* monoclinic YC [C2/m, #12], neutral interstitial hydrogen atom (Hᵢ), 24 atoms per supercell: HSE06 density of states within about 0.4 eV of the Fermi level 0.384 states/eV per atom
* cubic NbO [Pm-3m, #221], lithium on the niobium site (LiNb), dopant: Li, 16.7%: LAK density of states within about 0.4 eV of the Fermi level 0.370 states/eV per atom
* Ta4Nb2Mo [Cmmm]: rev-vdW-DF2 density of states within about 0.4 eV of the Fermi level 0.969 states/eV per atom
* YHfNi2Al4 [Amm2], neutral Al-on-Ni antisite (next to 6 Al and 3 Hf), 32-atom cell: r2SCAN density of states within about 0.4 eV of the Fermi level 0.346 states/eV per atom
* trigonal Pd₂NiTe₆ [P-31m, #162], neutral palladium vacancy (VPd), 27 atoms per supercell: r2SCAN density of states within about 0.4 eV of the Fermi level 0.496 states/eV per atom
* hexagonal Y₂PdAs₂ [P6₃mc, #186], platinum on the palladium site (PtPd), site fraction 1/8: r2SCAN+rVV10 (remark: doubtful) density of states within about 0.4 eV of the Fermi level 0.180 states/eV per atom
* trigonal ordered In₀.₅Al₁.₅NP [P3m1, #156], silicon on the aluminum site (SiAl) (site 2 of 3), site fraction 1/12: PBEsol density of states within about 0.4 eV of the Fermi level 0.176 states/eV per atom
* InCoF6 [R-3]: r2SCAN+rVV10 (remark: doubtful: the cells may differ in a second way, such as a distortion that only some of them made, so their differences needn't come from the stated change) density of states within about 0.4 eV of the Fermi level 0.346 states/eV per atom
* Pd2Si [P4/nmm], Ge substituting for Si, 1 in 8: SOGGA density of states within about 0.4 eV of the Fermi level 0.180 states/eV per atom
* YPt2Cu2 [I4/mmm], neutral Pt-on-Cu antisite, 25-atom cell: r2SCAN+SOC density of states within about 0.4 eV of the Fermi level 0.340 states/eV per atom
* tetragonal UPS [P4/nmm, #129], arsenic on the sulfur site (AsS), site fraction 1/8: PBEsol density of states within about 0.4 eV of the Fermi level 1.621 states/eV per atom, spin polarisation near the Fermi level 59.34 %, net spin moment of the cell 14.62 μB, largest spin moment on one atom 1.637 μB
* BaMg2Ag2Ga2 [R-3m], Al substituting for Ga, 1 in 8: HSE06 density of states within about 0.4 eV of the Fermi level 0.457 states/eV per atom
* tetragonal RhPdBi₄ [P4/mmm, #123], cadmium on the bismuth site (CdBi), site fraction 1/16: r2SCAN density of states within about 0.4 eV of the Fermi level 0.481 states/eV per atom
* rhombohedral YSc₃Ni₄ [R-3m, #166]: LDA density of states within about 0.4 eV of the Fermi level 0.694 states/eV per atom
* tetragonal CaY₂SnN [P4/mmm, #123], neutral interstitial boron atom (Bᵢ), 30 atoms per supercell: LDA density of states within about 0.4 eV of the Fermi level 0.345 states/eV per atom
* orthorhombic SrAg₂GaSn [Imm2, #44]: PBEsol density of states within about 0.4 eV of the Fermi level 0.433 states/eV per atom
* Nb4VRu [P4/mmm]: r2SCAN density of states within about 0.4 eV of the Fermi level 0.891 states/eV per atom
* cubic Mo₃Ir [Pm-3n, #223], copper on the iridium site (CuIr), site fraction 1/8: HSEsol density of states within about 0.4 eV of the Fermi level 0.784 states/eV per atom
* monoclinic Fe₈Co₂Si [C2/m, #12]: HSE06 density of states within about 0.4 eV of the Fermi level 0.313 states/eV per atom, spin polarisation near the Fermi level -30.50 %, largest spin moment on one atom 2.992 μB
* trigonal ordered Ta₁.₇₅Nb₀.₂₅N [P3m1, #156], neutral native tantalum interstitial (Taᵢ), 48 atoms per supercell: PBEsol density of states within about 0.4 eV of the Fermi level 0.431 states/eV per atom
* Ti2V3Fe [R-3m]: r2SCAN+rVV10 density of states within about 0.4 eV of the Fermi level 1.026 states/eV per atom
* L12 FePd₃, molybdenum on the iron site (MoFe), site fraction 1/8: r2SCAN+rVV10 density of states within about 0.4 eV of the Fermi level 0.701 states/eV per atom, spin polarisation near the Fermi level -39.53 %, largest spin moment on one atom 3.638 μB
* trigonal Mo₂Zn₉Al₃ [P-3m1, #164], neutral aluminum antisite on the zinc site (AlZn) (next to 2 Al, 2 Mo and 6 Zn), 42 atoms per supercell: PBEsol density of states within about 0.4 eV of the Fermi level 0.290 states/eV per atom
* tetragonal CuAl₂Se₄ [P-42m, #111], neutral selenium vacancy (VSe), 28 atoms per supercell: AM05 density of states within about 0.4 eV of the Fermi level 0.465 states/eV per atom